DFT results

| formula | symmetry | method | reflection dip wavelength λ_dip [nm] | dip reflectance [%] |
|---|---|---|---|---|
| monoclinic AgGa₉Al₂ | #12 | r2SCAN | 700 | 80 |
| rhombohedral La₄Ir₃ | #166 | r2SCAN | 570 | 46 |
| tetragonal MgZr₂Sn | #139 | r2SCAN | 440 | 46 |
| HfZr3Se6 | C2/m | r2SCAN | 520 | 20 |
| rhombohedral Zr₂PS | #160 | r2SCAN | 400 | 28 |
| SrZnBi2 | Pnma | r²SCAN+rVV10 | 630 | 39 |
| orthorhombic Cu₃Sb₂ | #72 | r2SCAN | 500 | 53 |
| cubic MgZrCuZn | #216 | r2SCAN | 520 | 47 |
| cubic SrCd | #221 | r2SCAN | 730 | 51 |
| Ti4CrMn5 | P4/mmm | r2SCAN | 540 | 44 |
| BaCd2Ge2 | I4/mmm | r2SCAN | 600 | 49 |
| monoclinic Y₃Zn₄Ga₂ | #12 | r2SCAN | 430 | 35 |
| ScHf4Zr4 | I4/mmm | r2SCAN | 410 | 46 |
| tetragonal LaNiPtSb₂ | #129 | r2SCAN | 400 | 41 |
| tetragonal NbRh₄Pt₄ | #139 | r2SCAN | 550 | 65 |
| tetragonal Ca₂Ni₃ZnP₄ | #115 | r2SCAN | 500 | 29 |
| Y3RhIr2InSn2 | Amm2 | r2SCAN | 650 | 41 |
| orthorhombic MgNiAs | #62 | r2SCAN | 710 | 32 |
| SrRhIr2Ga4 | R-3m | r2SCAN | 430 | 42 |
| trigonal TiV₃C₂As₂ | #156 | r2SCAN | 420 | 39 |
| tetragonal PrSbTe | #129 | r²SCAN+rVV10 | 570 | 27 |
| tetragonal SrAg₂Si₂ | #139 | r2SCAN | 610 | 32 |
| tetragonal BaRh₂Sn₂ | #139 | r2SCAN | 670 | 46 |
| tetragonal PaIrPd₂ | #123 | r2SCAN | 430 | 49 |
| Fe2Ni | P-3m1 | r2SCAN | 410 | 52 |
| cubic TaNi₄Au | #216 | r2SCAN | 520 | 51 |
| Pt2AlSn4 | R-3m | r2SCAN | 650 | 61 |
| orthorhombic Fr₂ScTe₃ | #63 | r²SCAN+rVV10 | 570 | 16 |
| hexagonal Cu₆AlSn | #187 | r2SCAN | 580 | 32 |
| monoclinic CaLa₂ScTe₄ | #10 | r²SCAN+rVV10 | 560 | 12 |
| hexagonal BaY₂Ga₆ | #191 | r2SCAN | 510 | 39 |
| L12 ZrPt₃ | - | r2SCAN | 550 | 55 |